When TaPtS4 [P2/m] is calculated with PBE+D3(BJ), the mean distance d_avg of the 6 nearest atoms from the Ta site is 2.466 Å.